Simulation summary

| Crystal | Symmetry | System | Theory | Remark | Result | expt. |
|---|---|---|---|---|---|---|
| Ga2SbAs | I-42d | - | hybrid DFT (HSE06) | - | calculated least direct gap 1.07 eV | GaAs0.5Sb0.5 (alloy, F-43m): band gap = 0.81 eV |
| La5Nb2O12 | #12 | - | DFT (r2SCAN) | - | net magnetic moment 0.00 μB/atom | - |
| PbCl2-type calcium fluoride | - | - | DFT (r2SCAN) | - | shear modulus 36 GPa; Young's modulus 95 GPa | CaF2 (Fm-3m): shear modulus = 42 GPa (polycrystal), Young's modulus = 103 GPa |
| 2H-vanadium ditelluride | #194 | (0001) surface | r²SCAN+rVV10 | - | surface energy 0.18 J/m2 | - |
| orthorhombic perovskite ytterbium chromite | - | - | r²SCAN+U | - | volume 10.7 Å³/atom | - |
| CCoY2 | #63 | - | DFT (r2SCAN) | the magnetic order is undecided | largest atomic moment 1.59 μB; magnetisation 0.00 T; size of the spin polarisation at Fermi level 0.00 %; lead of parallel spins over the best other order -3 meV per magnetic atom | - |
| CaMg28CoCr2O32 | Fmm2 | - | hybrid DFT (HSE06) | - | calculated band gap 2.12 eV | - |
| K2MgZnF6 | Fm-3m | - | DFT (r2SCAN) | - | net magnetic moment 0.00 μB/atom | - |
| AlCuP2S6 | #146 | scheme: MBD-FI, parts: layers | HSE06+MBD-FI (on r²SCAN+D4's structures, with its gain from restacking) | - | exfoliation energy in HSE06+MBD-FI 13.7 meV/Å² | - |
| Sm2Co2Cl | R-3m | - | DFT (r2SCAN) | 4f moments left out; the magnetic order is undecided | net magnetic moment 0.00 μB/atom | - |
| GeNdSc | #139 | - | DFT (r2SCAN) | - | volume 24.8 Å³/atom | - |
| GeS2 | P42/nmc | - | r²SCAN+rVV10 | - | density 3.42 g/cm³; energy above competing phases 26 meV/atom; cohesive energy 3.78 eV/atom | GeS2 (phase not stated): density = 2.942 g/cm³, cohesive energy = 3.63 eV per atom (heats of formation) |
| Ge32PdSi31 | #215 | - | DFT (r2SCAN) | - | density 4.01 g/cm³; energy above competing phases 47 meV/atom; cohesive energy 4.23 eV/atom; states at Fermi level 0.09 per eV per atom | - |
| Br2OY2 | #12 | - | r²SCAN+rVV10 | - | formation energy -2.51 eV/atom | - |
| BaS8Zr4 | #166 | - | DFT (r2SCAN) | - | density 3.57 g/cm³; energy above competing phases -4 meV/atom; cohesive energy 5.69 eV/atom; states at Fermi level 0.38 per eV per atom | - |
| Mg2ZnN2 | I4/mmm | - | the study of doping limits (r²SCAN, against HSE06's band edges) | - | n-type doping limit below the conduction-band bottom -0.84 eV; p-type doping limit above the valence-band top 0.09 eV; higher doping limit 0.09 eV | - |
| niobium(V) oxide (Nb2O5) | #12 | (20-1) surface | DFT (r2SCAN) | perhaps lowered by a distortion | surface energy 0.49 J/m2 | - |
| NiO6Sr2Ta | #87 | (121) surface | DFT (r2SCAN) | - | surface energy 1.21 J/m2 | - |
| BaCa(CO3)2 | P321 | - | DFT (r2SCAN) | - | net magnetic moment 0.00 μB/atom | - |
| Ba3O7Zr2 | #139 | - | an optimally tuned hybrid (PBE-based) | - | tuned share of exact exchange at short range 23.9 %; spread of the Wannier function that it's tuned on 1.73 Å² | - |
| MoTa6W3 | #11 | - | DFT (r2SCAN) | - | volume 17.0 Å³/atom | - |
| Mg2Zn3SeS4 | I-4m2 | - | r²SCAN+rVV10 | - | shear modulus 26 GPa; Young's modulus 70 GPa | - |
| GaN2Zr4 | #63 | - | r²SCAN+rVV10 | - | bulk modulus 180 GPa | - |
| corundum-type cobaltic oxide | - | spin-unpolarized | DFT (r2SCAN) | - | formation energy -1.32 eV/atom | - |
| Al2Te2Y7 | #44 | - | DFT (r2SCAN) | - | volume 28.7 Å³/atom | - |
| GePb3Te4 | #123 | - | hybrid DFT (HSE06) | - | calculated band gap 0.90 eV | - |
| strontium tellurate (SrTeO4) | #14 | - | r²SCAN+rVV10 | - | calculated band gap 3.19 eV | - |
| Ta3NbC4 | Cmmm | (201) surface | DFT (r2SCAN) | - | surface energy 1.67 J/m2 | - |
| Al4Ca3O10Zn | #29 | - | hybrid DFT (HSE06) | - | calculated band gap 5.38 eV | - |
| In2PSb | #122 | - | G0W0 from r²SCAN | - | calculated band gap by G0W0 0.72 eV | - |
| F36RhY11 | #1 | - | DFT (r2SCAN) | - | bulk modulus 112 GPa | - |
| Be2GeN4Si | #7 | - | hybrid DFT (HSE06) | - | net magnetic moment 0.00 μB/atom | - |